DFT results

formula  symmetry  system  method  result
NbTaCN(11-20) surface  R3m, rhombohedral  d_slab = 6.3 Å  optB88-vdW  DOS within ~0.2 eV of EF 0.578 states/eV per atom
titanium niobium oxide (TiNbO4)  -  (100) film, ~10 Å thick ({110} of the parent tetragonal lattice), outermost O replaced by Se  revPBE+U  DOS within ~0.2 eV of EF 0.353 states/eV per atom; spin polarization near the Fermi level 18.56 %; largest single-site spin moment (m_max) 0.939 μB
1T-NbSe2  P-3m1  -  LDA  DOS within ~0.2 eV of EF 0.546 states/eV per atom; ⟨vF⟩ 5.177 10⁵ m/s
intermetallic Co6Cu(11-20) surface  R-3m, rhombohedral  d_slab = 6.1 Å  PBEsol  DOS within ~0.2 eV of EF 1.081 states/eV per atom; spin polarization near the Fermi level -68.83 %; largest single-site spin moment (m_max) 1.853 μB
ZrTiN2  Pmmn  (010) surface, 8.8 Å film  RPBE  DOS within ~0.2 eV of EF 0.427 states/eV per atom
intermetallic NiFe  -  (001) film, approximately 9 Å thick, {110} in cubic notation  r2SCAN  DOS within ~0.2 eV of EF 0.801 states/eV per atom; spin polarization near the Fermi level -62.03 %; largest single-site spin moment (m_max) 3.188 μB
Hf2TiC3  P-3m1  (10-10) surface, 11.1 Å film  r2SCAN  DOS within ~0.2 eV of EF 0.404 states/eV per atom
Pt2LaGeSi  Pmm2, orthorhombic  -  PBE  DOS within ~0.2 eV of EF 0.531 states/eV per atom